Calculated properties

Formula & Space group & Case & Functional & Remark & Only stable charge [e] \\
\hline
corundum-type gallia & - & point defect Sc$_{Ga}$ & DFT-HSE06 & a further charge may be stable & 0.00 \\
zincblende zinc(II) selenide & F$\bar{4}$3m, no. 216 & point defect Cd$_{Zn}$ & DD-RSH-CAM & - & 0.00 \\
Al$_8$SbAs$_7$ & F$\bar{4}$3m, no. 216 & point defect La$_{Al}$, site 16e of an ordered alloy, 4 As neighbours, ⟨d⟩ = 2.48 Å & DD-RSH-CAM & a lower state may be missing; a further charge may be stable & 0.00 \\
Al$_3$InAs$_4$ & P$\bar{4}$3m, no. 215 & point defect Gd$_{In}$, alloy with an ordered atomic arrangement & r2SCAN with HSE06 band edges & - & 0.00 \\
luzonite AlGa$_3$As$_4$ & P$\bar{4}$3m, no. 215 & point defect P$_{As}$, alloy with an ordered atomic arrangement & DD-RSH-CAM & - & 0.00 \\
Al$_2$SbAs & P$\bar{4}$m2, no. 115 & point defect Ga$_{Al}$, alloy with an ordered atomic arrangement & DD-RSH-CAM & - & 0.00 \\
B1 lead(II) selenide & - & point defect Sn$_{Pb}$ & DD-RSH-CAM & this method missed its lab check & 0.00 \\
indium(III) antimonide-I & - & point defect Sc$_{In}$ & DFT-HSE06 & this method missed its lab check & 0.00 \\